{"formula": "NaHgTe", "sg": "C2/m", "xc": "PBEsol", "remark": "doubtful", "static dielectric constant κ": 15.1}
{"formula": "MgSc₃Cu₂", "sg": "P4/mmm, no. 123", "xc": "PET-OMat-S (machine-learned potential)", "min. optical phonon freq. at Γ (imag. as negative) [cm-1]": 88.48}
{"formula": "ordered Sn₀.₅Si₀.₅O₂", "sg": "R3m, no. 160", "xc": "MACE-MPA-0 (machine-learned potential)", "max. Γ phonon freq. (computed cell) [cm-1]": 1107}
{"formula": "Rb₄HClBr₂", "sg": "P2/m, no. 10", "xc": "PBEsol", "Debye characteristic temperature from elastic data [K]": 154.2}